Simulation summary

formula; system; functional; remark; result
amorphous SiO2 with 4.1 OH per nm²; "Mo(CO)6 adsorbed on a full inhibitor layer of butyl(dimethylamino)dimethylsilane (bound by SiMe2(nBu)(NMe2) + H* → SiC6H15* + C2H7N; 2.1 per nm²), 1.45 nm² cell, gas at 10 Pa"; transition-state theory on ωB97M-V//r2SCAN+rVV10; "not checked against measurements; one patch of a glass that a learned potential made; the slab has a lower form; with estimated vibrations"; log10 of the equilibrium fractional coverage by the intact molecule at 250 °C, ignoring reactions -8.7
amorphous Si3N4 with surface densities of 4.3 NH2 and 4.3 NH per nm²; "WCl5 adsorbed on a full inhibitor layer of acetic acid (bound by AcOH + NH2* → C2H3O2* + NH3; 4.3 per nm²), cell footprint 1.16 nm², gas pressure set to 10 Pa"; transition-state theory on optB88-vdW//r2SCAN+rVV10; "not checked against measurements; one patch of a glass that a learned potential made; the slab has a lower form; with estimated vibrations"; log10 of the equilibrium fractional coverage by the intact molecule at 400 °C, ignoring reactions -6.2